Computed values

Calculations on the reaction Al(dmap)Cl* → AlCl* + dmap* on Al/Cu-terminated θ-CuAl2(101) (dmap: 1-dimethylamino-2-propoxide) with rev-vdW-DF2 yield a Al-N distance in the transition state (breaking bond) of 3.28 Å, a magnitude of the transition state's imaginary frequency (rigid slab) of 24 cm-1, a net Bader charge on the adsorbate in the transition state of -0.56 e and a zero-point correction to the forward barrier of -0.07 eV.